When a neutral Zn-on-Hf antisite in HfZnGa6 [P4/mmm] (32-atom cell, from the pure elements) is calculated with PET-OMat-S (machine-learned potential), the formation energy E_f is 1.65 eV. We ran rev-vdW-DF2 on a neutral vacancy on the Zn sublattice (VZn) (site 2 of 3) in Cd5Zn3Se8 [Cm, no. 8] (32-atom cell, from the pure elements) (remark: doubtful: it includes the strain energy of another functional's geometry) and found that its formation energy E_f is 3.02 eV. When the (010) surface of V5Ir [Cmmm, no. 65] (18.7 Å film) is calculated with r2SCAN+SOC, the near-Fermi-level density of states (DOS, window half-width ≈ 0.2 eV) is 0.897 states/eV per atom. When a neutral Se vacancy in In2Ga2SeTe3 [P3m1] (32-atom cell, from the pure elements) is calculated with rVV10, the formation energy E_f is 2.19 eV. When Pd4Pt4SiGe3 [I4mm] is calculated with PBEsol, the mean atomic volume is 15.4 Å3/atom. When the (100) surface of Pu2Rh2In [P4/mbm, no. 127] (11.1 Å film) is calculated with r2SCAN, the work function Φ is 2.99 eV. When HfZr2TiS8 [Cm] is calculated with HSE06+D3(BJ), the computed maximum gap around the Fermi energy is 1.276 eV and the computed occupied-unoccupied gap is 1.276 eV. When the (100) surface of YNi4Sb2 [P42/mnm, no. 136] (3.7 Å film) is calculated with PBEsol, the near-Fermi-level density of states (DOS, window half-width ≈ 0.2 eV) is 1.377 states/eV per atom. When MgZn2Te3 [Cmc21, no. 36] is calculated with r2SCAN, the unit-cell parameter a is 4.386 Å, the lattice constant b is 22.96 Å and the c is 7.217 Å. We ran r2SCAN on a slab model of the (010) surface of Y6N5F (about 10 Å thick ({110} on the underlying cubic axes), with In for the outermost Y) and found that its near-Fermi-level density of states (DOS, window half-width ≈ 0.2 eV) is 0.156 states/eV per atom. We ran HSE06 on LiH2AsOF6 [Imma, no. 74] and found that its computed maximum gap around the Fermi energy is 7.103 eV and its computed occupied-unoccupied gap is 7.103 eV. When Mg replacing Zn (MgZn) in SrLa3Zn2 [P4/mmm, no. 123] (1 in 8) is calculated with PBEsol, the near-Fermi-level density of states (DOS, window half-width ≈ 0.4 eV) is 1.164 states/eV per atom. When a neutral Ga self-interstitial (Ga_i) in CsGaS3 [P21/c, no. 14] (40-atom cell) is calculated with r2SCAN, the net μ_spin per cell is 1 Bohr magnetons and the highest spin magnetic moment among all atomic sites is 0.204 Bohr magnetons. We ran r2SCAN on the (110) surface of MgAu2Bi [P4/mmm, no. 123] (9.7 Å film) and found that its avg. NN distance rNN is 2.857 Å, its slab thickness d between the centres of the outermost atoms is 7.468 Å and its shortest interatomic contact is 2.762 Å. We ran HSE06 on the (001) surface of Rh2Ni3 [Immm, no. 71] (6.4 Å film) and found that its magnetic moment is 1.15 Bohr magnetons per atom. We ran r2SCAN on the (100) surface of Ag5Cu3 [I4mm, no. 107] (5.9 Å film) (remark: doubtful) and found that its near-Fermi-level density of states (DOS, window half-width ≈ 0.2 eV) is 0.335 states/eV per atom. When the (001) surface of HfTiCu [P4/nmm, no. 129] (10.6 Å film) is calculated with HSEsol, the work function Φ is 4.01 eV. When the (001) surface of Ta2RuSi2 [C2/m, no. 12] (7.9 Å film) is calculated with r2SCAN+rVV10, the near-Fermi-level density of states (DOS, window half-width ≈ 0.2 eV) is 0.816 states/eV per atom. We ran r2SCAN on N replacing O (NO) (next to 2 Cd and 2 Zn) in MgCdZnO3 [P-4m2, no. 115] (1 in 24) and found that its net μ_spin per cell is 1 Bohr magnetons and its highest spin magnetic moment among all atomic sites is 0.588 Bohr magnetons. When the (110) surface of Y3Zn2Al3 [Cmcm, no. 63] (8.1 Å film) is calculated with HSEsol (remark: doubtful: it includes the strain energy of another functional's geometry), the surface energy per unit area is 1.51 J/m². We ran PBEsol on Ti2PtAl3 [P63/mmc, no. 194] and found that its bulk modulus is 146 GPa. When In substituting for Sn (6-fold site) in Pt2AuSn4 [R-3m] (1 in 16) is calculated with SOGGA, the near-Fermi-level density of states (DOS, window half-width ≈ 0.4 eV) is 0.342 states/eV per atom. We ran PBEsol on Ga replacing In (GaIn) (3-fold site) in Ba3In5 [P63/mmc, no. 194] (1 in 20) and found that its near-Fermi-level density of states (DOS, window half-width ≈ 0.4 eV) is 0.556 states/eV per atom. We ran PET-MAD-S 1.6 (machine-learned potential) on RuOsTe2Se2 [C2, no. 5] and found that its bulk modulus is 113 GPa. We ran HSE06 on Fe replacing Ag (FeAg) in AgNCO [R-3, no. 148] (1 in 6) and found that its computed maximum gap around the Fermi energy is 2.339 eV, its computed occupied-unoccupied gap is 2.339 eV, its net μ_spin per cell is 3 Bohr magnetons and its highest spin magnetic moment among all atomic sites is 2.914 Bohr magnetons. When the (11-20) surface of Al2AsSb [P3m1, no. 156] (6.3 Å film) is calculated with PBEsol, the VBM depth below vacuum is 5.13 eV. When CaPt2AlGe [P4/nmm, no. 129] is calculated with rMS-RPBEl, the near-Fermi-level density of states (DOS, window half-width ≈ 0.2 eV) is 0.560 states/eV per atom. We ran PBEsol on a neutral Hf self-interstitial (Hf_i) in Ba3Hf2VO9 [P-3m1, no. 164] (30-atom cell) and found that its spin polarization near the Fermi level is 60.28 %, its net μ_spin per cell is 3.848 Bohr magnetons and its highest spin magnetic moment among all atomic sites is 1.485 Bohr magnetons. We ran r2SCAN on Y3Sc2 [R-3m, no. 166] and found that its formation energy from the elements is 0.09 eV atom⁻¹. When ScInSi2O7 [Imma, no. 74] is calculated with vdW-DF, the hole conductivity effective mass (directional harmonic mean) is 1.141 m_0. When the (11-20) surface of Mg2Pd4AuBi [R-3m, no. 166] (11.3 Å film) is calculated with HSE12s, the work function Φ is 4.32 eV. When Nb5Se4 [I4/m, no. 87] is calculated with MACE-MPA-0 (machine-learned potential), the mean atomic volume is 19.0 Å3/atom.